Computed values

According to r2SCAN+rVV10, a neutral Ni vacancy (next to 4 Ge and 8 Ni) in TiNi6Ge (P4/mmm) (32-atom cell) has a density of states within about 0.4 eV of the Fermi level of 0.548 states/eV per atom.

According to r2SCAN, C-site N in tetragonal B2 C1 Pt2 Y1 (No. 139) (11.1% N) has a density of states within about 0.4 eV of the Fermi level of 0.293 states/eV per atom.

According to PBEsol, Ag substituting for Os in Os2B3 (P63/mmc) (1 in 16) has a density of states within about 0.4 eV of the Fermi level of 0.195 states/eV per atom.

According to TASK, hexagonal Ga1 N2 Ni1 Ti4 (No. 187) has a density of states within about 0.4 eV of the Fermi level of 0.563 states/eV per atom.